Computed values

Compound & Symmetry & System & Theory & Remark & Result \\
\hline
alpha-Al2O3 & R-3c & Ta on Al's site, net spin 1 μB at charge +1 and 2 μB at charge 0 & DD-r2SCAN & - & mass-weighted atomic displacement between the relaxed +1 and 0 charge states 1.24 amu^½ Å; max. atomic displacement, +1/0 0.12 Å \\
hydroxylated monoclinic-phase HfO$_2$(-111) at 2.3 terminal plus 2.3 bridging OH per nm² & - & reaction O-H* + SiH4 → O-SiH3* + H2 (first ligand exchange), simulation box cross-sectional area: 1.31 nm2 & transition-state theory on rev-vdW-DF2//r2SCAN+rVV10 & r2SCAN+rVV10 missed its lab check on barriers; the saddle may be that of another motion & log10 of the reaction rate per free site (s⁻¹) from the gas phase at 1 Torr and 100 °C -3.3; log10 of the reaction rate per free site (s⁻¹) from the gas phase at 1 Torr and 200 °C -2.4; log10 of the reaction rate per free site (s⁻¹) from the gas phase at 1 Torr and 300 °C -1.7; log10 of the reaction rate per free site (s⁻¹) from the gas phase at 1 Torr and 400 °C -1.3; log10 k for the surface reaction of the adsorbed reactant (k in s⁻¹, 100 °C) 6.7 \\